DFT results

* amorphous InGaZnO4 of low density (5.53 g/cm³), metal atom (of those within 4 Å) whose 1s level changes most at an O vacancy (charge +2): LAK ΔSCF on r2SCAN geometries (remark: not checked against measurements; a learned potential made the glass; some sites include a lasting rearrangement of the glass) site-to-site variation (1σ) in the Ga 2p core-level shift across the 10 sites where the atom in question is Ga 0.34 eV, site-to-site variation (1σ) in the In 3d core-level shift across the 14 sites where the atom in question is In 0.27 eV, site-to-site variation (1σ) in the Zn 2p core-level shift across the 8 sites where the atom in question is Zn 0.22 eV